Simulation summary

- ZrTi3N4 in Pm-3m: DFT (r2SCAN) density of states at the Fermi level 0.41 per eV per atom